DFT results

| Formula | System | Method | Remark | Net spin on all the Si atoms [electrons] | Net spin on all the V atoms [electrons] |
|---|---|---|---|---|---|
| silicon | vanadium at a substitutional site, 0 charge state, electron spin 1/2, approximately tetragonal (D2d) center | HSE06 | the ground state is unsure; sensitive to the k-mesh | -0.68 | 1.68 |